{"formula": "Sc8Ir2Cu3AuIn2", "sg": "Pm, No. 6", "xc": "vdW-DF2", "remark": "doubtful: it includes the strain energy of another functional's geometry", "enthalpy of mixing ΔH_mix from the R-3m end members Sc4IrCu2In and Sc4IrAu2In [meV atom⁻¹]": 2.109}